r²SCAN run on fluorite CaF₂, Cᵢ defect (remark: the spin is unsure; a lower state may be missing) finished: local moment on the C atom (charge +1, in its PAW sphere) = 0.49 μB, local moment on the C atom (charge 0, in its PAW sphere) = 0.88 μB, local moment on the C atom (charge -1, in its PAW sphere) = 0.41 μB, local moment on the C atom (charge -2, in its PAW sphere) = 0.82 μB, local moment on the C atom (charge -3, in its PAW sphere) = 0.41 μB
r²SCAN run on C-type Y₂O₃, Cᵢ defect (remark: the spin is unsure; a lower state may be missing; this charge state isn't settled) finished: local moment on the C atom (charge +1, in its PAW sphere) = 0.34 μB, local moment on the C atom (charge 0, in its PAW sphere) = 0.60 μB, local moment on the C atom (charge -1, in its PAW sphere) = 0.30 μB
r²SCAN run on YAG (Al₅Y₃O₁₂) (Ia-3d, No. 230), C_O defect (remark: this charge state isn't settled) finished: local moment on the C atom (charge +3, in its PAW sphere) = 0.40 μB, local moment on the C atom (charge +1, in its PAW sphere) = 0.38 μB, local moment on the C atom (charge -1, in its PAW sphere) = 0.38 μB
r²SCAN run on ZrHfO₄ (P2₁, No. 4), Cᵢ defect, ordered alloy (remark: the spin is unsure; a lower state may be missing) finished: local moment on the C atom (charge +1, in its PAW sphere) = 0.32 μB, local moment on the C atom (charge -1, in its PAW sphere) = 0.37 μB
r²SCAN run on InAl7N8 (Cm), interstitial C, an ordered alloy (remark: the spin is unsure; a lower state may be missing) finished: local moment on the C atom (charge +1, in its PAW sphere) = 0.14 μB, local moment on the C atom (charge 0, in its PAW sphere) = 0.39 μB, local moment on the C atom (charge -1, in its PAW sphere) = 0.13 μB